| Formula | System | Method | Remark | Result |
|---|---|---|---|---|
| Ru(CO)$_{3}$ adsorbed on O-precovered Ru(0001) with 12.6 O atoms per nm² | 1.59 nm² cell | rev-vdW-DF2 | this method missed its lab check on clean surfaces | formation energy (against Ru(s), CH4(g), H2O(g) and H2(g)) 5.42 eV |
| an interstitial O2 molecule in amorphous InGaZnO4 (cooled at 270 K/ps) | at a site beside a void where it rests at charge 0 as a triplet O2 molecule, with O bonded to no metal, and O bonded to no metal, Fermi level at the conduction band minimum, against O2 gas | HSE06 | a learned potential made the glass; not checked against measurements, and a related check on crystals missed; without dispersion; one site in one model | formation energy (charge 0) 0.51 eV |
| CCHCHCCCO adsorbed on Mo(111) | - | optB88-vdW//rev-vdW-DF2 | the same calculation in rev-vdW-DF2 missed its lab check | formation energy (against CH4(g), H2O(g) and H2(g)) 5.39 eV |
| atomic H on CO-precovered Rh(111) (4.0 CO/nm²) | 1.01 nm² cell | RPBE//rev-vdW-DF2 | the same calculation in rev-vdW-DF2 missed its lab check on clean surfaces | formation energy (against H2(g)) -0.33 eV; change in adsorption energy from the clean surface (positive if weaker) 0.04 eV |
| CCHCC(C)O adsorbed on Ir(211) | - | rev-vdW-DF2 | this method missed its lab check | formation energy (against CH4(g), H2O(g) and H2(g)) 6.17 eV |